HSE06 gives the (010) surface of CoPdAu2Sn4 [C2/m] (6.2 Å film) a work function of 4.39 eV.

r2SCAN predicts that a (001) slab of Ti2W2C3 [C2/m] (d_slab = 15.4 Å) has a mean nearest-neighbour (NN) spacing of 2.061 Å, a film thickness measured between the outermost atomic centers of 13.79 Å and a smallest interatomic separation of 1.936 Å.